{"formula": "reactant complex of the gas-phase ligand exchange WH2Cp2 + Al(C2H5)3 → WH(C2H5)Cp2 + AlH(C2H5)2", "case": "multiplicity = 1", "xc": "ωB97X-D3(BJ)", "entropy with respect to the infinitely separated reactants (298 K, 1 bar) [J/(mol K)]": -197.1, "additional inter-reactant W–Al bond distance [Å]": 3.03, "Mayer bond order (MBO) of the additional W–Al bond linking the reactants": 0.33, "additional inter-reactant H–Al bond distance [Å]": 2.23, "Mayer bond order (MBO) of the additional H–Al bond linking the reactants": 0.15, "Hirshfeld group charge Q of the atoms originating from the first reactant [e]": 0.38}
{"formula": "Hf(CH3)3F···Al(CH3)2F product complex formed by gas-phase ligand exchange between Hf(CH3)2F2 and Al(CH3)3", "case": "multiplicity = 1", "xc": "ωB97X-D3(BJ)", "entropy with respect to the infinitely separated reactants (298 K, 1 bar) [J/(mol K)]": -186.5, "additional inter-reactant Hf–C bond distance [Å]": 2.74, "Mayer bond order (MBO) of the additional Hf–C bond linking the reactants": 0.23, "Hirshfeld group charge Q of the atoms originating from the first reactant [e]": -0.10}
{"formula": "intermediate of the gas-phase ligand exchange MoHCp(CO)3 + AlCl3 → MoHCl(CO)3 + AlCpCl2", "case": "singlet spin state, old bonds retained alongside the new", "xc": "ωB97X-D3(BJ)", "entropy with respect to the infinitely separated reactants (298 K, 1 bar) [J/(mol K)]": -176.9, "additional inter-reactant Mo–Cl bond distance [Å]": 2.64, "Mayer bond order (MBO) of the additional Mo–Cl bond linking the reactants": 0.43, "Hirshfeld group charge Q of the atoms originating from the first reactant [e]": 0.09}
{"formula": "reactant-complex minimum on the gas-phase potential energy surface for the silylation SnCl2 + SiH2Cl2 → Sn(SiHCl2)Cl + HCl", "case": "multiplicity = 1", "xc": "ωB97X-D3(BJ)", "entropy with respect to the infinitely separated reactants (298 K, 1 bar) [J/(mol K)]": -146.5, "additional inter-reactant Sn–Cl bond distance [Å]": 3.02, "Mayer bond order (MBO) of the additional Sn–Cl bond linking the reactants": 0.21, "Hirshfeld group charge Q of the atoms originating from the first reactant [e]": -0.07}